Computed values

With HSE06, we obtain for monoclinic Pd<sub>8</sub>Cd<sub>7</sub>AuBi<sub>2</sub> intermetallic [C2, no. 5] a computed band-gap energy of 0.00 eV.

Calculations on tetragonal SrPt<sub>2</sub>GaAl intermetallic [I-4m2, no. 119] with PBEsol yield a computed band-gap energy of 0.00 eV.

Calculations on the (110) surface of LaYCu2 [Fm-3m] (12.4 Å film) with HSE06 yield a computed band-gap energy of 0.00 eV.

With MS0, we obtain for hexagonal Na<sub>3</sub>Ba<sub>3</sub>AsSb<sub>2</sub> [P-62m, no. 189] a computed band-gap energy of 1.08 eV.

Calculations on a (0001)-oriented film of YbAl<sub>2</sub>Ge<sub>2</sub> (ytterbium aluminum germanide) (roughly 14 angstroms thick) with PBEsol yield a computed band-gap energy of 0.00 eV.

With LDA, we obtain for triclinic MnAsSeS<sub>3</sub> [P-1, no. 2] a computed band-gap energy of 0.00 eV.

With HSEsol, we obtain for the (10-10) face of trigonal Sc<sub>2</sub>Pd<sub>3</sub>Al intermetallic [P-3m1, no. 164] (11.7-Å-thick slab) a computed band-gap energy of 0.00 eV.

Calculations on the (100) face of orthorhombic ordered Mg<sub>0.4</sub>Cd<sub>0.6</sub>S [Imm2, no. 44] (8.1-Å-thick slab) with mTASK yield a computed band-gap energy of 4.16 eV.

With HSE06, we obtain for the (100) face of tetragonal LaRu<sub>2</sub>GeP [I4mm, no. 107] (4.1-Å-thick slab) a computed band-gap energy of 0.00 eV.

With HSEsol, we obtain for the (10-10) face of hexagonal Zr<sub>3</sub>RhCo<sub>2</sub>Ga<sub>3</sub> intermetallic [P-62m, no. 189] (18.0-Å-thick slab) a computed band-gap energy of 0.00 eV.

With HSE12s, we obtain for the (010) face of orthorhombic ordered ScSe<sub>0.8</sub>S<sub>0.2</sub> [Immm, no. 71] (5.3-Å-thick slab) a computed band-gap energy of 0.00 eV.

With GW (G₀W₀@r²SCAN), we obtain for a two-dimensional (2D) nanosheet of rhombohedral GeBi<sub>2</sub>Se<sub>4</sub> [R3m, no. 160] (1 ML) a computed band-gap energy of 0.59 eV.

With r2SCAN, we obtain for tetragonal Y<sub>2</sub>TiIrSi<sub>2</sub> (yttrium titanium iridium silicide) [P-4m2, no. 115] a computed band-gap energy of 0.00 eV.

With r²SCAN+D3(BJ), we obtain for tetragonal ScPd<sub>7</sub>As<sub>2</sub> (scandium palladium arsenide) [I4/mmm, no. 139] a computed band-gap energy of 0.00 eV.

Calculations on a sheet of CrSeI [Pmmn] (2 layers) with HSEsol yield a computed band-gap energy of 0.92 eV.

With DD-r²SCANH, we obtain for Zn3AsPO8 [P1] a computed band-gap energy of 6.19 eV.

With HSE06, we obtain for the (001) face of D0a NbNi<sub>3</sub> (9.0-Å-thick slab) a computed band-gap energy of 0.00 eV.

Calculations on the (11-20) face of trigonal AuInBi intermetallic [P3m1, no. 156] (7.0-Å-thick slab) with HSE06 yield a computed band-gap energy of 0.00 eV.

Calculations on the (101) face of tetragonal Ta<sub>4</sub>IrCo intermetallic [P4/mcc, no. 124] (5.9-Å-thick slab) with LDA yield a computed band-gap energy of 0.00 eV.

Calculations on the (101) face of tetragonal AgCu<sub>5</sub>Zn<sub>4</sub> intermetallic [P4/mmm, no. 123] (5.7-Å-thick slab) with HSE12s yield a computed band-gap energy of 0.00 eV.

With HSE06+D3(BJ), we obtain for a sheet of TaWS3Se [Cm] (1 layer) a computed band-gap energy of 0.00 eV.

With HISS+SOC, we obtain for the (11-20) face of rhombohedral ordered Sn<sub>0.25</sub>Ge<sub>0.75</sub>Se<sub>0.75</sub>Te<sub>0.25</sub> [R3m, no. 160] (10.1-Å-thick slab) a computed band-gap energy of 1.24 eV.

Calculations on the (100) face of tetragonal MgZn<sub>2</sub>WN<sub>4</sub> (magnesium zinc tungsten nitride) [I-42m, no. 121] (4.7-Å-thick slab) with N12 yield a computed band-gap energy of 0.20 eV.

Calculations on hexagonal PbSi<sub>4</sub>O<sub>9</sub> [P-6c2, no. 188] with HSE06 yield a computed band-gap energy of 4.79 eV.

With HSE06, we obtain for the (110) face of monoclinic Tl<sub>2</sub>Pb<sub>2</sub>Se<sub>3</sub> (thallium lead selenide) [C2/m, no. 12] (8.2-Å-thick slab) a computed band-gap energy of 1.85 eV.

Calculations on HfCoNiGa [F-43m] with PBEsol+DMFT yield a computed band-gap energy of 0.00 eV.

Calculations on orthorhombic TiGe (titanium germanide) [Cmcm, no. 63] with GAM yield a computed band-gap energy of 0.00 eV.

Calculations on the (010) surface of Al2AsSb [Amm2] (8.1 Å film) with PBEsol yield a computed band-gap energy of 0.00 eV.

With HSE06, we obtain for CaNiRuGe2 [I-4m2] a computed band-gap energy of 0.00 eV.

Calculations on tetragonal CaZnW<sub>2</sub>O<sub>8</sub> (calcium zinc tungsten oxide) [I-4, no. 82] with TPSSh yield a computed band-gap energy of 3.76 eV.

Calculations on the (100) face of monoclinic Sr<sub>2</sub>In<sub>2</sub>O<sub>5</sub> (strontium indium oxide) [C2/m, no. 12] (19.2-Å-thick slab) with HSE06 yield a computed band-gap energy of 2.67 eV.

With HSE12, we obtain for the (110) surface of Ru2PtNiAl4 [P4/mmm] (8.5 Å film) a computed band-gap energy of 0.00 eV.